Calculated properties

At the PET-MAD-S 1.6 (machine-learned potential) level, the neutral zirconium vacancy in a sheet of zirconium tin sulfide (ZrSnS₄) (36-atom cell, μ_i = μ_i(pure element)) shows an energy of formation of 7.45 eV.

According to r²SCAN, a (10-10)-oriented hexagonal intermetallic TiCoAl surface in P-62m (19.9 Å thick film) has an average nearest-neighbor distance ⟨d_NN⟩ of 2.450 angstrom, a film thickness (nucleus to nucleus) of 18.25 angstrom and a minimum atomic pair distance r_min of 2.373 angstrom.